- ZnCo3Fe8O16 (space group P-4m2): r2SCAN+U density 5.20 g/cm³, energy above competing phases 11 meV/atom
- monoclinic Sc$_4$OsCl$_4$ (space group C2/c): r2SCAN density 4.30 g/cm³, energy above competing phases -82 meV/atom, cohesive energy 4.97 eV/atom
- Mn2VSn (space group Fm-3m): r2SCAN density 7.25 g/cm³, energy above competing phases -42 meV/atom, cohesive energy 3.78 eV/atom, states at Fermi level 0.19 per eV per atom
- HfWIr2Si2 (space group P2_1/m): r2SCAN density 14.96 g/cm³, energy above competing phases 20 meV/atom, cohesive energy 7.12 eV/atom, states at Fermi level 0.40 per eV per atom